We ran r2SCAN+rVV10 on r2SCAN geometries on cleavage along a (111) plane doped with Al at Si sites in Si (#227) (1 Al per 4 primitive in-plane unit cells (planar density 1.95 × 10¹⁴ cm⁻²), electrically neutral cell, fracture plane between layers initially 2.36 Å apart) (remark: not checked against measurements) and found that its change in rigid work of separation per Al atom relative to the pure crystal is -0.52 eV, its rigid-block cohesive strength estimated at the separation of maximum traction in r2SCAN is 21.5 GPa and its estimated change in peak cohesive stress (σ_max − σ_max,pure)/σ_max,pure at the r2SCAN peak-traction opening is -5.4 %. When cleavage along a (111) plane doped with Al at Cu sites in Cu (#225) (1 Al per 4 primitive in-plane unit cells (planar density 4.52 × 10¹⁴ cm⁻²), electrically neutral cell, fracture plane between layers initially 2.06 Å apart) is calculated with RPBE on rescaled r2SCAN geometries (remark: not checked against measurements), the change in rigid work of separation per Al atom relative to the pure crystal is -0.08 eV, the rigid-block cohesive strength estimated at the separation of maximum traction in r2SCAN is 17.1 GPa and the estimated change in peak cohesive stress (σ_max − σ_max,pure)/σ_max,pure at the r2SCAN peak-traction opening is -1.6 %. When cleavage along a (0001) plane doped with Al at Ru sites in Ru (#194) (1 Al per 4 primitive in-plane unit cells (planar density 3.95 × 10¹⁴ cm⁻²), electrically neutral cell, fracture plane between layers initially 2.13 Å apart) is calculated with RPBE on rescaled r2SCAN geometries (remark: not checked against measurements; may be of another magnetic state), the change in rigid work of separation per Al atom relative to the pure crystal is -0.82 eV, the rigid-block cohesive strength estimated at the separation of maximum traction in r2SCAN is 31.9 GPa and the estimated change in peak cohesive stress (σ_max − σ_max,pure)/σ_max,pure at the r2SCAN peak-traction opening is -8.7 %.